Within rev-vdW-DF2, a bilayer of WSSe (Se-W-S from the bottom) on MoSe2 midway between AbA BcB and AbA CaC stacking (sites lettered from the bottom, anions in capitals, strained to a common lattice) (remark: not checked against measurements) is found to have an electrostatic potential step (vacuum above minus below) of -679.3 mV. Within HSE06-D3(BJ) on r2SCAN+rVV10 geometries, a 5-layer stack of MoS2 in AbA BaB CbC BaB AbA stacking (sites lettered from the bottom, anions in capitals) (remark: not checked against measurements) is found to have an electrostatic potential step (vacuum above minus below) of 0.0 mV and an out-of-plane 2D polarization (positive upward) of 0.000 pC/m. an 8-layer WSe2 slab with the stacking sequence AbA BcB CaC AbA BcB CaC AbA BcB (sites lettered from the bottom, anions in capitals) was studied in HSE06-D3(BJ) on r2SCAN+rVV10 geometries (remark: not checked against measurements), where its electrostatic potential step (vacuum above minus below) equals -320.7 mV and its out-of-plane 2D polarization (positive upward) equals -2.840 pC/m. a stack of MoS2, MoS2 and WS2 (bottom to top) in AbA CaC AcA stacking (sites lettered from the bottom, anions in capitals, strained to a common lattice) was studied in HSE06-D3(BJ) on r2SCAN+rVV10 geometries (remark: not checked against measurements), where its electrostatic potential step (vacuum above minus below) equals 74.6 mV and its out-of-plane 2D polarization (positive upward) equals 0.661 pC/m. Within optB86b-vdW, a parallel bilayer of MoSe2 in AbA BcB stacking (at +4% biaxial strain, sites lettered from the bottom, anions in capitals) (remark: not checked against measurements) is found to have an electrostatic potential step (vacuum above minus below) of -66.2 mV, an interlayer shear mode of rigid layers of 18.6 cm-1, an interlayer breathing mode of rigid layers of 30.3 cm-1, a splitting of the top two valence bands at K of 72 meV and a mean electrostatic potential at the upper layer's atoms minus the lower's of -64.4 mV. a parallel-stacked BN bilayer with the top-layer anions directly above the bottom-layer cations (at -2% biaxial strain, sites lettered from the bottom, anions in capitals) was studied in rev-vdW-DF2 (remark: not checked against measurements), where its electrostatic potential step (vacuum above minus below) equals 121.1 mV, its interlayer shear mode of rigid layers equals 33.9 cm-1, its interlayer breathing mode of rigid layers equals 86.0 cm-1 and its mean electrostatic potential at the upper layer's atoms minus the lower's equals 117.5 mV. Within rev-vdW-DF2, a bilayer of WSSe (S-W-Se from the bottom) on MoSSe (Se-Mo-S from the bottom) in AbA AbA stacking (sites lettered from the bottom, anions in capitals, strained to a common lattice) (remark: not checked against measurements) is found to have an electrostatic potential step (vacuum above minus below) of -3.2 mV. a parallel bilayer of PtS2 on GaS in AbbA AbC stacking (sites lettered from the bottom, anions in capitals, strained to a common lattice) was studied in HSE06-D3(BJ) on r2SCAN+rVV10 geometries (remark: not checked against measurements), where its electrostatic potential step (vacuum above minus below) equals -29.3 mV. Within HSE06-D3(BJ) on r2SCAN+rVV10 geometries, an α-In2Se3/α-In2Se3 bilayer (top layer fourfold side down, bottom layer fourfold side up, stacking AcBbA BcCaB) (at +1% biaxial strain, sites lettered from the bottom, anions in capitals) (remark: not checked against measurements; a layer's own planes slip at some shifts, so it may keep its form only by symmetry) is found to have an electrostatic potential step (vacuum above minus below) of 6.3 mV. Within optB86b-vdW, an antiparallel bilayer of Bi2Se3 on InSe in AbbA BaCbA stacking (sites lettered from the bottom, anions in capitals, strained to a common lattice) (remark: not checked against measurements) is found to have an electrostatic potential step (vacuum above minus below) of 20.2 mV, an interlayer shear mode of rigid layers of 10.3 cm-1 and an interlayer breathing mode of rigid layers of 22.1 cm-1. Within rev-vdW-DF2, a bilayer of H-MoSTe (S-Mo-Te from the bottom) on WSe2 in AbA AbA stacking (sites lettered from the bottom, anions in capitals, strained to a common lattice) (remark: not checked against measurements) is found to have an electrostatic potential step (vacuum above minus below) of 1362.9 mV. an antiparallel bilayer of GaSe-type AlS on H-MoTe2 in AbA AccA stacking (sites lettered from the bottom, anions in capitals, strained to a common lattice) was studied in optB86b-vdW (remark: not checked against measurements), where its electrostatic potential step (vacuum above minus below) equals 18.3 mV. a 3-layer stack of MoSi2N4 in AbBcBbA CaAbAaC AbBcBbA stacking (sites lettered from the bottom, anions in capitals) was studied in HSE06-D3(BJ) on r2SCAN+rVV10 geometries (remark: not checked against measurements), where its electrostatic potential step (vacuum above minus below) equals 0.0 mV and its out-of-plane 2D polarization (positive upward) equals 0.000 pC/m. Within rev-vdW-DF2, a bilayer of GaSe-type In2SSe (Se-In-In-S from the bottom) on InSe in AbbA CaaC stacking (sites lettered from the bottom, anions in capitals, strained to a common lattice) (remark: not checked against measurements) is found to have an electrostatic potential step (vacuum above minus below) of -217.2 mV, an interlayer shear mode of rigid layers of 13.1 cm-1 and an interlayer breathing mode of rigid layers of 23.9 cm-1. an AbbA BcA-stacked parallel ZrSe2-on-GaSe heterobilayer (sites lettered from the bottom, anions in capitals, strained to a common lattice) was studied in HSE06-D3(BJ) on r2SCAN+rVV10 geometries (remark: not checked against measurements), where its electrostatic potential step (vacuum above minus below) equals -52.2 mV. Within optB86b-vdW, a parallel bilayer of SnS2 on HfS2 in AbC AbC stacking (sites lettered from the bottom, anions in capitals, strained to a common lattice) (remark: not checked against measurements) is found to have an electrostatic potential step (vacuum above minus below) of -45.8 mV, an interlayer shear mode of rigid layers of 17.8 cm-1 and an interlayer breathing mode of rigid layers of 32.6 cm-1. Within rev-vdW-DF2, bilayer HfS2 stacked AbC AcB with one layer rotated in plane by 180° (at +2% biaxial strain, sites lettered from the bottom, anions in capitals) (remark: not checked against measurements) is found to have an electrostatic potential step (vacuum above minus below) of 26.1 mV, an interlayer shear mode of rigid layers of 13.4 cm-1, an interlayer breathing mode of rigid layers of 31.0 cm-1 and a mean electrostatic potential at the upper layer's atoms minus the lower's of 19.5 mV. Within HSE06-D3(BJ) on r2SCAN+rVV10 geometries, a 5-layer stack of H-MoTe2 in AbA CaC AbA CaC AbA stacking (sites lettered from the bottom, anions in capitals) (remark: not checked against measurements) is found to have an electrostatic potential step (vacuum above minus below) of 0.0 mV and an out-of-plane 2D polarization (positive upward) of 0.000 pC/m. Within optB86b-vdW, the AbC AcB structure of the antiparallel (AP) bilayer with SnSe2 above ZrSe2 (sites lettered from the bottom, anions in capitals, strained to a common lattice) (remark: not checked against measurements) is found to have an electrostatic potential step (vacuum above minus below) of 77.1 mV, an interlayer shear mode of rigid layers of 15.7 cm-1 and an interlayer breathing mode of rigid layers of 30.1 cm-1. Within rev-vdW-DF2, a bilayer of H-WSTe (Te-W-S from the bottom) on WSe2 in AbA CaC stacking (sites lettered from the bottom, anions in capitals, strained to a common lattice) (remark: not checked against measurements) is found to have an electrostatic potential step (vacuum above minus below) of -1260.8 mV, an interlayer shear mode of rigid layers of 15.3 cm-1 and an interlayer breathing mode of rigid layers of 25.1 cm-1. an AbbA BcA-stacked parallel HfSe2-on-GaSe heterobilayer (sites lettered from the bottom, anions in capitals, strained to a common lattice) was studied in optB86b-vdW (remark: not checked against measurements), where its electrostatic potential step (vacuum above minus below) equals -58.8 mV, its interlayer shear mode of rigid layers equals 13.8 cm-1 and its interlayer breathing mode of rigid layers equals 27.1 cm-1. Within rev-vdW-DF2, an AbC AbC-stacked parallel PtSe2-on-HfS2 heterobilayer (sites lettered from the bottom, anions in capitals, strained to a common lattice) (remark: not checked against measurements) is found to have an electrostatic potential step (vacuum above minus below) of -42.7 mV, an interlayer shear mode of rigid layers of 16.7 cm-1 and an interlayer breathing mode of rigid layers of 28.1 cm-1. Within HSE06-D3(BJ) on r2SCAN+rVV10 geometries, monolayer MoSe2 on monolayer WSe2 in the antiparallel AbA CbC configuration (sites lettered from the bottom, anions in capitals, strained to a common lattice) (remark: not checked against measurements) is found to have an electrostatic potential step (vacuum above minus below) of -25.9 mV. Within HSE06-D3(BJ) on r2SCAN+rVV10 geometries, a 3-layer stack of WSi2N4 in AbBcBbA BcCaCcB CaAbAaC stacking (sites lettered from the bottom, anions in capitals) (remark: not checked against measurements) is found to have an electrostatic potential step (vacuum above minus below) of 259.0 mV and an out-of-plane 2D polarization (positive upward) of 2.293 pC/m. bilayer SnSe2 stacked AbC AcB with one layer rotated in plane by 180° (under a vertical pressure of 8 GPa, sites lettered from the bottom, anions in capitals) was studied in HSE06-D3(BJ) on r2SCAN+rVV10 geometries (remark: not checked against measurements), where its electrostatic potential step (vacuum above minus below) equals 85.3 mV. Within optB86b-vdW, a parallel bilayer of H-WTe2 on H-MoTe2 in AbA AbA stacking (sites lettered from the bottom, anions in capitals, strained to a common lattice) (remark: not checked against measurements) is found to have an electrostatic potential step (vacuum above minus below) of 20.9 mV. Within rev-vdW-DF2, a bilayer of MoSSe (S-Mo-Se from the bottom) on MoSe2 midway between AbA BcB and AbA CaC stacking (sites lettered from the bottom, anions in capitals, strained to a common lattice) (remark: not checked against measurements) is found to have an electrostatic potential step (vacuum above minus below) of 627.9 mV. Within HSE06-D3(BJ) on r2SCAN+rVV10 geometries, the AbC AcB structure of the antiparallel (AP) bilayer with PtSe2 above HfSe2 (sites lettered from the bottom, anions in capitals, strained to a common lattice) (remark: not checked against measurements) is found to have an electrostatic potential step (vacuum above minus below) of -36.2 mV. Within HSE06-D3(BJ) on r2SCAN+rVV10 geometries, an AbC AbC-stacked parallel PtS2-on-HfS2 heterobilayer (sites lettered from the bottom, anions in capitals, strained to a common lattice) (remark: not checked against measurements) is found to have an electrostatic potential step (vacuum above minus below) of -100.4 mV. a 5-layer stack of WS2 in AbA BaB AbA BaB AbA stacking (sites lettered from the bottom, anions in capitals) was studied in HSE06-D3(BJ) on r2SCAN+rVV10 geometries (remark: not checked against measurements), where its electrostatic potential step (vacuum above minus below) equals 0.0 mV and its out-of-plane 2D polarization (positive upward) equals 0.000 pC/m. an antiparallel bilayer of CdI2-type ZnCl2 on H-MoTe2 in AbA BaC stacking (sites lettered from the bottom, anions in capitals, strained to a common lattice) was studied in optB86b-vdW (remark: not checked against measurements), where its electrostatic potential step (vacuum above minus below) equals 128.9 mV, its interlayer shear mode of rigid layers equals 15.4 cm-1 and its interlayer breathing mode of rigid layers equals 30.8 cm-1. MgCl2 on H-MoTe2 (antiparallel heterobilayer, AbA AcB stacking) (sites lettered from the bottom, anions in capitals, strained to a common lattice) was studied in HSE06-D3(BJ) on r2SCAN+rVV10 geometries (remark: not checked against measurements), where its electrostatic potential step (vacuum above minus below) equals 80.9 mV.